clean W(110), (cyclopentadienyl)tris(dimethylamido)hafnium adsorbed on a full inhibitor layer of hexafluoroacetylacetone (enol) (bound by Hhfac → C5HO2F6* + ½ H2; 2.0 per nm²), less one molecule per cell,, supercell area of 1.48 nm² by optB88-vdW//r²SCAN+rVV10 (remark: not checked against measurements) → E<sub>ads</sub> of the molecule (negative = bound) -2.39 eV
bare TiN(100) surface, (1-ethyl-1,4-cyclohexadiene)(ethylbenzene)ruthenium adsorbed on a full inhibitor layer of butanethiol (bound by BuSH → C4H9S* + ½ H2; 5.6 per nm²), less one molecule per cell,, supercell area of 1.78 nm² by r²SCAN+rVV10 (remark: not checked against measurements; the reference layer relaxed to a lower form) → E<sub>ads</sub> of the molecule (negative = bound) -0.63 eV
methylated amorphous SiO<sub>2</sub> with 2.8 Si-CH<sub>3</sub>/nm² and 1.4 OH/nm² (model of SiOCH), WCl5 adsorbed, supercell area of 1.45 nm² by optB88-vdW//r²SCAN+rVV10 (remark: not checked against measurements; one patch of a glass that a learned potential made; the slab may have a lower form) → E<sub>ads</sub> of the molecule (negative = bound) -0.96 eV
clean Ru(0001), HfCl4 adsorbed on a full inhibitor layer of 3-hexyne (bound by hexyne → C6H9* + ½ H2; 3.2 per nm²), supercell area of 1.57 nm² by r²SCAN+rVV10 (remark: not checked against measurements) → E<sub>ads</sub> of the molecule (negative = bound) -0.49 eV
NH<sub>2</sub>/NH-terminated amorphous Si<sub>3</sub>N<sub>4</sub> (4.3 NH<sub>2</sub>/nm², 4.3 NH/nm²), tetrakis(dimethylamido)hafnium adsorbed on a full inhibitor layer of methanesulfonic acid (bound by MeSO3H + NH2* → CH3SO3* + NH3; 3.4 per nm²), less one molecule per cell,, supercell area of 1.16 nm² by HSE06-D3(BJ)//r²SCAN+rVV10 (remark: not checked against measurements; one patch of a glass that a learned potential made; the slab has a lower form) → E<sub>ads</sub> of the molecule (negative = bound) -1.05 eV
Si0.5Ge0.5(100)-(2×1), with one H on each dimer atom, Si2H6 adsorbed, 1.22 nm² cell by optB88-vdW//r²SCAN+rVV10 (remark: not checked against measurements; one random arrangement of the alloy) → E<sub>ads</sub> of the molecule (negative = bound) -0.46 eV
amorphous Ta2O5 with 4.7 OH per nm², 3-hexyne adsorbed, 1.27 nm² cell by HSE06-D3(BJ)//r²SCAN+rVV10 (remark: not checked against measurements; one patch of a glass that a learned potential made; the slab has a lower form) → E<sub>ads</sub> of the molecule (negative = bound) -1.12 eV
clean Mo(110), MoCl5 adsorbed on a full inhibitor layer of butylamine (bound by BuNH2 → C4H10N* + ½ H2; 5.9 per nm²), less one molecule per cell,, supercell area of 1.54 nm² by rev-vdW-DF2//r²SCAN+rVV10 (remark: not checked against measurements; it binds more strongly between the inhibitors; the adsorbed precursor is ionized, so this holds only at about one per cell) → E<sub>ads</sub> of the molecule (negative = bound) -1.58 eV
clean Cu(111), RuO4 adsorbed on a full inhibitor layer of diethyl sulfide (bound by Et2S → C4H9S* + ½ H2; 2.7 per nm²), supercell area of 1.48 nm² by r²SCAN+rVV10 (remark: not checked against measurements; the inhibitors move aside, over an unknown barrier) → E<sub>ads</sub> of the molecule (negative = bound) -3.73 eV
Cu2O(100) with 5.6 bridging OH per nm² (a model of copper's native oxide), MoCl5 adsorbed on a full inhibitor layer of ethanol (bound by EtOH + OH* → C2H5O* + H2O; 5.6 per nm²), 1.43 nm² cell by rev-vdW-DF2//r²SCAN+rVV10 (remark: not checked against measurements; the adsorbed precursor is ionized, so this holds only at about one per cell) → E<sub>ads</sub> of the molecule (negative = bound) -0.85 eV
amorphous HfO2 with 6.7 OH per nm², tetrakis(dimethylamido)hafnium adsorbed on a full inhibitor layer of butylphosphonic acid (bound by BuPO3H2 + OH* → PC4H10O3* + H2O; 3.3 per nm²), less one molecule per cell,, 1.19 nm² cell by ωB97M-V//r²SCAN+rVV10 (remark: not checked against measurements; one patch of a glass that a learned potential made) → E<sub>ads</sub> of the molecule (negative = bound) -1.07 eV
amorphous Al<sub>2</sub>O<sub>3</sub> surface with an OH density of 7.2 nm⁻², tricarbonyl(trimethylenemethane)ruthenium adsorbed on a full inhibitor layer of butylphosphonic acid (bound by BuPO3H2 + OH* → PC4H10O3* + H2O; 5.4 per nm²), less one molecule per cell,, supercell area of 1.11 nm² by optB88-vdW//r²SCAN+rVV10 (remark: not checked against measurements; one patch of a glass that a learned potential made; the reference layer relaxed to a lower form; the slab has a lower form) → E<sub>ads</sub> of the molecule (negative = bound) -0.81 eV
disordered RuO<sub>2</sub> layer on Ru(0001), with 3.8 OH per nm² (a model of ruthenium's native oxide), tricarbonyl(trimethylenemethane)ruthenium adsorbed on a full inhibitor layer of acetic acid (bound by AcOH + OH* → C2H3O2* + H2O; 3.8 per nm²), less one molecule per cell,, supercell area of 1.57 nm² by r²SCAN+rVV10 (remark: not checked against measurements; one patch of a glass that a learned potential made; the reference layer relaxed to a lower form) → E<sub>ads</sub> of the molecule (negative = bound) -0.82 eV
clean Pt(111), Mo(C6H6)2 adsorbed, supercell area of 1.07 nm² by optB88-vdW//r²SCAN+rVV10 (remark: not checked against measurements; crowded by its periodic images; its electronic state is in doubt; the adsorbed molecule has a nearly broken bond) → E<sub>ads</sub> of the molecule (negative = bound) -2.83 eV
H-terminated Si(100)-(2×1), one H per surface dimer atom, H2 adsorbed, supercell area of 1.18 nm² by optB88-vdW//r²SCAN+rVV10 (remark: not checked against measurements) → E<sub>ads</sub> of the molecule (negative = bound) -0.07 eV
amorphous InGaZnO<sub>4</sub> surface with an OH density of 6.9 nm⁻², butanethiol adsorbed, supercell area of 1.16 nm² by ωB97M-V//r²SCAN+rVV10 (remark: not checked against measurements; one patch of a glass that a learned potential made; the slab has a lower form) → E<sub>ads</sub> of the molecule (negative = bound) -0.94 eV
amorphous MoO3 with 4.1 OH per nm² (a model of molybdenum's native oxide), tricarbonyl(trimethylenemethane)ruthenium adsorbed on a full inhibitor layer of 3-hexyne (bound by hexyne + H* → C6H11*; 2.7 per nm²), less one molecule per cell,, 1.46 nm² cell by r²SCAN+rVV10 (remark: not checked against measurements; one patch of a glass that a learned potential made) → E<sub>ads</sub> of the molecule (negative = bound) -0.79 eV
hydroxylated monoclinic ZrO2(-111), with 4.5 bridging OH per nm², tetrakis(dimethylamido)hafnium adsorbed on a full inhibitor layer of ethanol (bound by EtOH + OH* → C2H5O* + H2O; 4.5 per nm²), 1.33 nm² cell by HSE06-D3(BJ)//r²SCAN+rVV10 (remark: not checked against measurements) → E<sub>ads</sub> of the molecule (negative = bound) -0.73 eV